Simulation summary

We ran PET-OMAD-S (machine-learned potential) on the point defect In$_{\mathrm{Sb}}$ in C$_{2}$CuSbSc$_{4}$ [P$\bar{6}$m2] (1 out of 4) and found that its ΔE$_{sub}$ is 0.44 eV.
When Br substituting for Se in Y8BiTe4Se3 [R-3m] (1 in 6) is calculated with MACE-MPA-0 (machine-learned potential), the ΔE$_{sub}$ is 1.61 eV.
When the point defect Ag$_{\mathrm{Rh}}$ in Ge$_{2}$PtRh [Pmn2$_{1}$] (1 out of 8) is calculated with DFT (LDA) (remark: doubtful: it includes the strain energy of another functional's geometry), the ΔE$_{sub}$ is 1.54 eV.
When Ta substituting for Ga (site 2 of 2) in γ-GaSe [R3m] (1 in 14) is calculated with rVV10, the ΔE$_{sub}$ is 2.53 eV.
When the point defect Pd$_{\mathrm{Cu}}$ in CuRbTe$_{3}$ [C2/c] (1 out of 6) is calculated with DFT (PBEsol), the ΔE$_{sub}$ is -0.51 eV.
When Sb substituting for Bi (site 1 of 2) in La8SnBi4Te3 [R-3m] (1 in 8) is calculated with DFT (LDA) (remark: doubtful: it includes the strain energy of another functional's geometry), the ΔE$_{sub}$ is -0.31 eV.
We ran hybrid DFT (HSE06) on S substituting for O (site 4 of 4) in SnAl4O7 [Pmn21] (1 in 28) and found that its ΔE$_{sub}$ is 3.99 eV.
When the point defect Pb$_{\mathrm{B}}$ in BCuO$_{2}$ [I$\bar{4}$2d] (1 out of 10) is calculated with DFT (PBEsol), the ΔE$_{sub}$ is 5.37 eV.
We ran DFT (r2SCAN) on the point defect Y$_{\mathrm{La}}$ in As$_{4}$Cu$_{3}$La$_{2}$Pd [P$\bar{4}$m2] (1 out of 8) and found that its ΔE$_{sub}$ is 0.76 eV.
We ran rev-vdW-DF2 on Br substituting for Te in W4SSe6Te [P3m1] (1 in 4) and found that its ΔE$_{sub}$ is 0.01 eV.
We ran DFT (PBEsol) on the point defect Pb$_{\mathrm{Si}}$ in linzhiite (FeSi$_{2}$) (1 out of 16) and found that its ΔE$_{sub}$ is 3.08 eV.
When the point defect Ga$_{\mathrm{Si}}$ in O$_{4}$SiSr$_{2}$ [Fddd] (1 out of 6) is calculated with DFT (PBEsol), the ΔE$_{sub}$ is 5.93 eV.
When P substituting for S (site 3 of 3) in CdZn3S3Te [Cm] (1 in 12) is calculated with DFT (r2SCAN), the ΔE$_{sub}$ is 1.53 eV.
When the point defect As$_{\mathrm{Cd}}$ in wurtz-stannite Ag$_{2}$CdS$_{4}$Si (1 out of 4) is calculated with SevenNet-0 (machine-learned potential), the ΔE$_{sub}$ is 1.69 eV.
When the point defect Ir$_{\mathrm{Pt}}$ (site 1 of 3) in BaP$_{3}$Pt$_{2}$ [P2$_{1}$/c] (1 out of 8) is calculated with DFT (r2SCAN), the ΔE$_{sub}$ is 0.79 eV.
When the point defect As$_{\mathrm{S}}$ (site 1 of 2) in S$_{2}$Se$_{5}$TeZr$_{4}$ [P3m1] (1 out of 6) is calculated with N12 (remark: doubtful: it includes the strain energy of another functional's geometry), the ΔE$_{sub}$ is 2.33 eV.
When the point defect Si$_{\mathrm{In}}$ (14-fold site) in Ca$_{4}$In$_{3}$Mg [R$\bar{3}$m] (1 out of 12) is calculated with DFT (PBEsol), the ΔE$_{sub}$ is 0.37 eV.
We ran WC on Ga substituting for Cd in Cs3CdBr5 [I4/mcm] (1 in 4) and found that its ΔE$_{sub}$ is 0.92 eV.
We ran DFT (PBEsol) on the point defect Br$_{\mathrm{Te}}$ (site 3 of 3) in Mg$_{4}$S$_{5}$Te$_{3}$Zn$_{4}$ [P3m1] (1 out of 9) and found that its ΔE$_{sub}$ is -0.16 eV.
We ran hybrid DFT (HSE06) on the point defect Pb$_{\mathrm{Sb}}$ in As$_{2}$SbSn [R3m] (1 out of 7) (remark: doubtful: it includes the strain energy of another functional's geometry) and found that its ΔE$_{sub}$ is -0.08 eV.
When the point defect Nb$_{\mathrm{Sc}}$ in Ge$_{6}$Rh$_{7}$Sc$_{4}$ [Im$\bar{3}$m] (1 out of 8) is calculated with r2SCAN-L (remark: doubtful: it includes the strain energy of another functional's geometry), the ΔE$_{sub}$ is 1.88 eV.
When the point defect Pb$_{\mathrm{Al}}$ (site 3 of 3) in Al$_{2}$Ti [Cmmm] (1 out of 24) is calculated with PET-OMat-S (machine-learned potential), the ΔE$_{sub}$ is 1.76 eV.
When the point defect I$_{\mathrm{Se}}$ (site 3 of 5) in Pb$_{2}$SSe$_{5}$Sn$_{4}$ [P1] (1 out of 10) is calculated with AM05 (remark: doubtful: it includes the strain energy of another functional's geometry), the ΔE$_{sub}$ is 0.78 eV.
When the point defect Cu$_{\mathrm{Ni}}$ in MgNi$_{2}$Sb$_{2}$Ti [I$\bar{4}$2d] (1 out of 8) is calculated with DFT (PBEsol) (remark: doubtful: it relaxed to a cell whose proportions differ from the given one's by over 8%), the ΔE$_{sub}$ is 1.33 eV.
We ran DFT (PBEsol) on the point defect Ni$_{\mathrm{Pt}}$ (11-fold site) in GePt$_{2}$ [P31m] (1 out of 18) and found that its ΔE$_{sub}$ is 0.23 eV.
We ran MACE-MPA-0 (machine-learned potential) on the point defect C$_{\mathrm{N}}$ in KN$_{2}$Ta [I$\bar{4}$2d] (1 out of 16) and found that its ΔE$_{sub}$ is 2.93 eV.
We ran SevenNet-0 (machine-learned potential) on the point defect P$_{\mathrm{Te}}$ (next to 1 Cd and 3 Zn) in Cd$_{2}$S$_{3}$TeZn$_{2}$ [P3m1] (1 out of 6) and found that its ΔE$_{sub}$ is 0.65 eV.
We ran BEEF-vdW on the point defect In$_{\mathrm{Al}}$ (14-fold site) in Al$_{2}$Ni$_{4}$ScTi [P4/mmm] (1 out of 8) (remark: doubtful: it includes the strain energy of another functional's geometry) and found that its ΔE$_{sub}$ is 0.79 eV.
We ran MACE-MPA-0 (machine-learned potential) on the point defect Cu$_{\mathrm{Nb}}$ in WC-type NNb (1 out of 18) and found that its ΔE$_{sub}$ is 3.30 eV.
When the point defect Y$_{\mathrm{Ti}}$ in C15 Co$_{2}$Ti [Fd$\bar{3}$m] (1 out of 8) is calculated with DFT (r2SCAN), the ΔE$_{sub}$ is 0.92 eV.
When As substituting for P in BaPdCu5P2 [P4/mmm] (1 in 8) is calculated with DFT (PBEsol), the ΔE$_{sub}$ is 0.29 eV.
When the point defect P$_{\mathrm{S}}$ in AcCsS$_{2}$ [R$\bar{3}$m] (1 out of 14) is calculated with DFT (PBEsol), the ΔE$_{sub}$ is 3.42 eV.